Computed values

tetragonal BiCu2AgF8 (space group I422, tetragonal) by hybrid DFT (HSE06) (remark: doubtful) => theoretical max. energy gap near EF 3.661 eV
(110)-oriented tetragonal AlZnCuNi surface (space group P4mm, tetragonal), 8.2-Å-thick slab by r2SCAN+rVV10 => γ_surf 1.76 J/m2